First-principles data

When the S-Zr pair (S$_{O}$–Zr$_{Si}$) in alpha-quartz O$_{2}$Si (charge -1, spin 1/2, about C1 symmetry, nucleus: Si with 4 O at 1.60 to 1.62 Å, 5.05 Å from the atom with the most spin) is calculated with PBEsol on HSE06 geometries (remark: the isotropic part lacks core polarization), the Si-29 contact hyperfine constant is -21.8 MHz and the axial component b of the ²⁹Si hyperfine tensor (A∥ = a + 2b) is -0.57 MHz. We ran HSE06 on the B-C pair (B$_{Si}$–C$_{N}$) in sinoite (N$_{2}$OSi$_{2}$) (charge -1, spin 1/2, about C1 symmetry, nucleus: Si with 1 O at 1.63 Å and 3 N at 1.70 to 1.74 Å, 4.2 Å from the atom with the most spin) (remark: the isotropic part lacks core polarization) and found that its Si-29 contact hyperfine constant is -7.89 MHz and its axial component b of the ²⁹Si hyperfine tensor (A∥ = a + 2b) is -0.69 MHz. When a vacancy of O next to interstitial H in ZrSiO4 (space group I41/amd) (charge 0, spin 1/2, about Cs symmetry, nucleus: Si with 4 O at 1.63 Å, 3.62 Å from the atom with the most spin) is calculated with PBEsol on HSE06 geometries (remark: this charge is never the stable one; the isotropic part lacks core polarization), the Si-29 contact hyperfine constant is -39.6 MHz and the axial component b of the ²⁹Si hyperfine tensor (A∥ = a + 2b) is -0.64 MHz. We ran r²SCAN on HSE06 geometries on the B-S pair (B$_{Si}$–S$_{C}$) in 4H-CSi (space group #186) (4H polytype, charge 0, spin 1/2, on the hexagonal site of C and the hexagonal site of Si, about Cs symmetry, nucleus: Si with 4 C at 1.88 to 1.90 Å, 2.83 Å from the atom with the most spin) (remark: the cell is far too small for this state; sensitive to the k-mesh; the isotropic part lacks core polarization) and found that its Si-29 contact hyperfine constant is 4.63 MHz and its axial component b of the ²⁹Si hyperfine tensor (A∥ = a + 2b) is -2.16 MHz. When the Si-O pair (Si$_{Hf}$–O$_{i}$) in HfO$_{4}$Zr (space group #7) (polar orthorhombic phase, Hf and Zr in alternate (001) planes, charge +1, spin 1/2, about C1 symmetry, nucleus: Si with 6 O at 1.73 to 1.88 Å, part of the defect, 1.83 Å from the atom with the most spin) is calculated with r²SCAN on HSE06 geometries (remark: this charge is never the stable one; the isotropic part lacks core polarization), the Si-29 contact hyperfine constant is 17.3 MHz and the axial component b of the ²⁹Si hyperfine tensor (A∥ = a + 2b) is -0.43 MHz. When B on Si's site next to F on O's site in HfSiO4 (space group I41/amd) (charge -1, spin 1/2, about Cs symmetry, nucleus: Si with 4 O at 1.65 to 1.70 Å, 2.55 Å from the atom with the most spin) is calculated with r²SCAN on HSE06 geometries (remark: this charge is never the stable one; the isotropic part lacks core polarization), the Si-29 contact hyperfine constant is -126 MHz and the axial component b of the ²⁹Si hyperfine tensor (A∥ = a + 2b) is -15.8 MHz. We ran DD-PBE0 on HSE06 geometries on a Si-for-La substitution (Si$_{La}$) in hexagonal La$_{2}$O$_{3}$ (space group #164) (charge 0, spin 1/2, about Cs symmetry, nucleus: Si with 4 O at 1.65 to 1.68 Å, part of the defect, 3.95 Å from the atom with the most spin) (remark: this charge is never the stable one; probably depends on the cell's size; the isotropic part lacks core polarization) and found that its Si-29 contact hyperfine constant is -16.7 MHz and its axial component b of the ²⁹Si hyperfine tensor (A∥ = a + 2b) is -0.36 MHz. We ran HSE06 on the In-Cr pair (In$_{Si}$–Cr$_{i}$) in Si-I (charge +1, spin 2, about Cs symmetry, nucleus: Si with 4 Si at 2.32 to 2.42 Å and 1 Cr at 2.52 Å, 2.52 Å from the atom with the most spin, mean of 2 alike) (remark: the isotropic part lacks core polarization) and found that its Si-29 contact hyperfine constant is 7.63 MHz and its axial component b of the ²⁹Si hyperfine tensor (A∥ = a + 2b) is 0.99 MHz. We ran PBEsol on HSE06 geometries on the O-Si pair (O$_{As}$–Si$_{Ga}$) in zinc blende AsGa (space group #216) (charge +1, spin 1/2, about C1 symmetry, nucleus: Si with 1 O at 1.62 Å and 3 As at 2.38 to 2.48 Å, part of the defect, 3.96 Å from the atom with the most spin) (remark: this charge is never the stable one; rough, as it's sensitive to the k-mesh; the isotropic part lacks core polarization) and found that its Si-29 contact hyperfine constant is -0.70 MHz and its axial component b of the ²⁹Si hyperfine tensor (A∥ = a + 2b) is -2.08 MHz. We ran DD-PBE0 on HSE06 geometries on the Si-Si pair (Si$_{Al}$–Si$_{Al}$) in θ-Al$_{2}$O$_{3}$ (charge -1, spin 1/2, on the Al site with 4 O at a mean 1.77 Å and the Al site with 6 O at a mean 1.93 Å, about Cs symmetry, nucleus: Si with 3 O at 1.67 to 1.70 Å and 1 Si at 2.23 Å, part of the defect and with the most spin) (remark: this charge is never the stable one; the isotropic part lacks core polarization) and found that its Si-29 contact hyperfine constant is -80.3 MHz and its axial component b of the ²⁹Si hyperfine tensor (A∥ = a + 2b) is -18.6 MHz. We ran HSE06 on a Co-for-Si substitution (Co$_{Si}$) in zinc blende GeSi (an ordered alloy, charge 0, spin 1/2, about C3v symmetry, nucleus: Si with 4 Ge at 2.40 to 2.41 Å, 3.89 Å from the atom with the most spin, mean of 6 alike) (remark: may be spin-contaminated; the isotropic part lacks core polarization) and found that its Si-29 contact hyperfine constant is -3.18 MHz and its axial component b of the ²⁹Si hyperfine tensor (A∥ = a + 2b) is 3.29 MHz. We ran HSE06 on the B-Ge pair (B$_{Si}$–Ge$_{Si}$) in beta-N$_{4}$Si$_{3}$ (charge 0, spin 1/2, about Cs symmetry, nucleus: Si with 4 N at 1.72 to 1.74 Å, 3.5 Å from the atom with the most spin, mean of 2 alike) (remark: the isotropic part lacks core polarization) and found that its Si-29 contact hyperfine constant is 3.84 MHz and its axial component b of the ²⁹Si hyperfine tensor (A∥ = a + 2b) is -0.41 MHz. When the La-Si pair (La$_{Hf}$–Si$_{Hf}$) in m-HfO$_{2}$ (charge 0, spin 1/2, about C1 symmetry, nucleus: Si with 5 O at 1.67 to 1.84 Å, part of the defect, 2.99 Å from the atom with the most spin) is calculated with DD-PBE0 on HSE06 geometries (remark: a lower, rearranged state exists; the isotropic part lacks core polarization), the Si-29 contact hyperfine constant is 16.1 MHz and the axial component b of the ²⁹Si hyperfine tensor (A∥ = a + 2b) is -0.41 MHz.